Calculations on N at the Σ9 (221)[1-10] symmetric tilt grain boundary in fcc Cu (interstitial, 5.21 solute atoms per nm²) with LAK + Landauer transport (remark: the same calculation in r2SCAN missed its lab check on pure metals' clean boundaries) yield an excess specific resistance relative to the clean boundary of 0.55 fΩ m², a specific resistance of 0.804 fΩ m², a mean electron reflectivity of 47.8 % and a Landauer conductance divided by cross-sectional area of 0.5943 ×10¹⁵ S/m². With LAK + Landauer transport, we obtain for the oxygen-containing Σ = 13 (510)[001] symmetrical tilt boundary in body-centred cubic Mo (interstitial dopant, areal concentration 1.32×10¹⁸ m⁻²) (remark: the same calculation in r2SCAN missed its lab check on pure metals' clean boundaries; may not be converged) an excess specific resistance relative to the clean boundary of 0.111 fΩ m², a specific resistance of 0.736 fΩ m², a mean electron reflectivity of 46.7 % and a Landauer conductance divided by cross-sectional area of 0.6348 ×10¹⁵ S/m². With LAK + Landauer transport, we obtain for interstitial B at the (211) twin boundary in θ-CuAl2 (1.36 solute atoms per nm²) (remark: the same calculation in r2SCAN missed its lab check on pure metals' clean boundaries; may include another fault beside the boundary; may not be converged) an excess specific resistance relative to the clean boundary of 0.068 fΩ m², a specific resistance of 1.02 fΩ m², a mean electron reflectivity of 48.6 % and a Landauer conductance divided by cross-sectional area of 0.4790 ×10¹⁵ S/m². Calculations on B-for-Si substitution at the (113) twin boundary of C54-TiSi2 (2.79 solute atoms nm⁻², cell setting with a shortest and c longest) with PBEsol + Landauer transport (remark: the same calculation in r2SCAN missed its lab check on pure metals' clean boundaries; may not be converged) yield an excess specific resistance relative to the clean boundary of 0.090 fΩ m², a specific resistance of 1.75 fΩ m², a mean electron reflectivity of 51.2 % and a Landauer conductance divided by cross-sectional area of 0.2930 ×10¹⁵ S/m². With LAK + Landauer transport, we obtain for P at the Σ5 (210)[001] symmetric tilt grain boundary in fcc Ir (substituting for Ir, 3.03 solute atoms per nm²) (remark: the same calculation in r2SCAN missed its lab check on pure metals' clean boundaries; may not be converged) an excess specific resistance relative to the clean boundary of 0.271 fΩ m², a specific resistance of 0.756 fΩ m², a mean electron reflectivity of 60.4 % and a Landauer conductance divided by cross-sectional area of 0.7992 ×10¹⁵ S/m². Calculations on the nitrogen-containing Σ75 asymmetric boundary (3 -4 0)/(2 -11 10) (52.2° misorientation) in RuAl (CsCl type) (most stable arrangement found, 3.0 solute atoms per nm²) with PBEsol + Landauer transport (remark: the same calculation in r2SCAN missed its lab check on pure metals' clean boundaries; the solute changed the boundary's structure; a lower structure may exist) yield an excess specific resistance relative to the clean boundary of 0.338 fΩ m², a specific resistance of 1.62 fΩ m², a R̄ (incident from (3 -4 0) grain) of 68.7 %, a R̄ (incident from (2 -11 10) grain) of 68.9 % and a Landauer conductance divided by cross-sectional area of 0.4255 ×10¹⁵ S/m². Calculations on Cl at the Σ7 (21-30)[0001] symmetric tilt grain boundary in hcp Ru (substituting for Ru, 3.28 solute atoms per nm²) with LAK + Landauer transport (remark: the same calculation in r2SCAN missed its lab check on pure metals' clean boundaries; the solute changed the boundary's structure) yield an excess specific resistance relative to the clean boundary of 0.426 fΩ m², a specific resistance of 1.01 fΩ m², a mean electron reflectivity of 59.6 % and a Landauer conductance divided by cross-sectional area of 0.5925 ×10¹⁵ S/m². Calculations on the Σ3 (111) symmetric tilt grain boundary about the [1-10] axis in CsCl-type NiAl, with an interstitial H (solute coverage 1.76 atoms/nm²) with PBEsol + Landauer transport (remark: the same calculation in r2SCAN missed its lab check on pure metals' clean boundaries; may not be converged) yield an excess specific resistance relative to the clean boundary of 0.006 fΩ m², a specific resistance of 0.685 fΩ m², a mean electron reflectivity of 42.6 % and a Landauer conductance divided by cross-sectional area of 0.6222 ×10¹⁵ S/m². Calculations on Co-doped Σ5 (210)[001] symmetric tilt grain boundary in fcc Rh (solute in place of Rh, solute density per area 6.19 nm⁻²) with PBEsol + Landauer transport (remark: the same calculation in r2SCAN missed its lab check on pure metals' clean boundaries; what a magnetic solute adds depends strongly on the functional; may not be converged) yield an excess specific resistance relative to the clean boundary of 0.167 fΩ m², a specific resistance of 0.485 fΩ m², a mean electron reflectivity of 53.2 % and a Landauer conductance divided by cross-sectional area of 1.097 ×10¹⁵ S/m². Calculations on Sc_Al substitution at the Σ5 (210)[001] STGB in Cu3Au-type Al3Sc (solute coverage 0.89 atoms/nm²) with r2SCAN + Landauer transport (remark: this method missed its lab check on pure metals' clean boundaries; may not be converged) yield an excess specific resistance relative to the clean boundary of 0.25 fΩ m², a specific resistance of 1.79 fΩ m², a mean electron reflectivity of 50.7 % and a Landauer conductance divided by cross-sectional area of 0.2838 ×10¹⁵ S/m².